Task: estimate the r2SCAN+U result for CaNbWO$_6$ (#7).
Answer: electron density-of-states effective mass 5.0 mₑ, effective density of states in the conduction band at 300 K 2.8e+20 per cm³, energy of the next same-spin conduction band above the lowest conduction band 0.17 eV, hole effective mass m$_h$* 2.0 mₑ, hole DOS effective mass 3.6 mₑ and effective valence band density of states (300 K) 1.7e+20 per cm³

Task: estimate the r2SCAN+rVV10 result for CsRb2Ag3P2 (R-3m).
Answer: electron density-of-states effective mass 0.36 mₑ, effective density of states in the conduction band at 300 K 5.4e+18 per cm³, energy separation to the next conduction band 0.52 eV, hole effective mass m$_h$* 0.91 mₑ, hole DOS effective mass 1.8 mₑ and effective valence band density of states (300 K) 6.3e+19 per cm³